| Crystal | Symmetry | Case | Functional | Remark | Result |
|---|---|---|---|---|---|
| ZrCuSi2 | P4/nmm | In incorporated on the Si sublattice (InSi) (4-fold site), 1 of 16 replaced | DFT (PBEsol) | - | unit cell dimension a 3.709 Å; c-axis length 8.966 Å; avg. dopant–NN distance (4 neighbors) 2.591 Å; atomic volume change ΔΩ/Ω_0 1.857 % |
| Si3C2Sn | P3m1 | - | r2SCAN meta-GGA | - | electronic density of states near the Fermi level (within about 0.2 eV) 0.045 states/eV per atom |
| Lu2Si3N4O3 | P-421m | (100) surface plane, 11.4 Å thick layer | DFT (PBEsol) | - | electron affinity χ 3.38 eV |
| AgInS2 | P3m1 | (11-20) surface, 8.2 Å film | DFT-LDA | - | valence band maximum below the vacuum level 5.79 eV |
| MgHgSe2 | P3m1 | (11-20) surface plane, 6.4 Å thick layer | DFT-LDA | - | calculated E_gap 1.61 eV |
| CSi3 | P3m1 | (11-20) surface plane, 5.1 Å thick layer | DFT (PBE) | - | mean distance to the closest neighbouring atom 1.979 Å; distance between the top and bottom atomic planes of the slab 4.379 Å; separation of the closest pair of atoms 1.804 Å |
| InGaMgO4 | R3m | - | DFT (PBEsol) | - | volume 11.7 Å³ per atom |
| 1T-HfS2 | - | neutral H at an interstitial site (H_i), biaxially strained by +3% in the (0001) plane, cell of 27 atoms | DFT-LDA | doubtful | net spin magnetic moment per cell 0.003 Bohr magnetons; highest spin magnetic moment among all atomic sites 0.000 Bohr magnetons |